Simulation summary

Crystal & Space group & Method & Calculated bandgap [eV] \\
\hline
Cs2Na(CO3)F & C2 & r2SCAN & 4.42 \\